DFT results

| crystal | symmetry | case | theory | remark | result | observed |
|---|---|---|---|---|---|---|
| GaAlSe3 (gallium aluminum selenide) | R-3c | - | PBE+D3(BJ) | doubtful: it includes the strain energy of another functional's geometry | heat of formation -0.52 eV per atom | - |
| K2NaGaAs2 (potassium sodium gallium arsenide) | Ibam | biaxially strained by -1% in the (001) plane | DFT (PBEsol) | - | frequency of the lowest Γ-point optical mode (negative values denote imaginary frequencies) 74.71 1/cm | - |
| ordered NaBiS1.5Se0.5 | Imm2 | - | PET-OMat-S (machine-learned potential) | - | frequency of the lowest Γ-point optical mode (negative values denote imaginary frequencies) -112.6 1/cm | - |
| TaNbO5 (tantalum niobium oxide) | I4mm | at a pressure of 4 GPa | WC | doubtful | hole effective mass mh* harmonically averaged over directions 1.456 m₀ | - |
| 6H-zinc(II) selenide | - | uniaxial [1-100] strain of +3% | HSE06+D3(BJ) | - | theoretical bandgap 2.40 eV | unstrained ZnSe (F-43m): band gap = 2.58 eV (298 K) |
| GeSi7 | P-43m | - | WC | - | theoretical bandgap 0.29 eV | - |
| intermetallic CaZn2 | P6/mmm | at a pressure of 3 GPa | PET-OMat-S (machine-learned potential) | - | volume per atom 20.6 Å³/atom | - |
| CdSnO2 (cadmium tin oxide) | P4/nmm | at a pressure of 1 GPa | rev-vdW-DF2 | - | a-axis length 4.038 Å; unit-cell edge length c 7.845 Å; mass density 6.831 g/cm3; mean NN distance 2.238 Å; minimum first-shell distance around Sn 2.289 Å; distance from Sn to its farthest first-shell neighbor 2.289 Å | - |
| ZnSc2SiO6 | I4/m | - | r2SCAN+D3(BJ) | doubtful | hole effective mass mh* harmonically averaged over directions 1.305 m₀ | - |
| YSc2InN4 (yttrium scandium indium nitride) | Pmm2 | biaxially strained by -1% in the (001) plane | PET-OMAD-S (machine-learned potential) | - | energy difference ΔE with respect to the unstrained lattice 3.005 meV per atom; average in-plane stress (tensile positive) -3.968 GPa | - |
| gamma-sodium ferrite | - | initialized in the P212121 phase | hybrid DFT (HSE06) | not the ground state | largest local spin magnetic moment μ_spin 4.170 μB | NaFeO2 (β, Pna21): ordered moment = 4.2 μB (for Fe, 290 K) |
| tetragonal ZrOS | P4/nmm | -3.6% biaxial strain in the (110) plane | DFT (r2SCAN) | - | a-axis length 3.590 Å; unit-cell edge length c 6.147 Å; mass density 5.851 g/cm3; mean NN distance 2.326 Å; minimum first-shell distance around S 2.642 Å; distance from S to its farthest first-shell neighbor 3.054 Å | unstrained ZrOS (phase not stated): density = 4.87 g/cm³ |
| rock-salt strontium telluride | Fm-3m | - | DFT (PBE) | - | volume per atom 37.8 Å³/atom | - |
| PbPd3Te4 (lead palladium telluride) | Pmmm | - | DFT (PBE) | - | volume per atom 31.8 Å³/atom | - |
| Fe4Co3 | R-3m | at 2.5 GPa | DFT (PBE) | - | theoretical bandgap 0.00 eV | - |
| ordered W0.25Mo0.75Te2 | Imm2 | - | HSEsol | - | theoretical direct gap Eg,dir 1.342 eV | - |